First-principles data

1. Fe4AlGeO8 in No. 216: LDA (remark: doubtful: it includes the strain energy of another functional's geometry) energy of mixing from Fe2AlO4 and Fe2GeO4 in the Fd-3m structure -9.777 meV/atom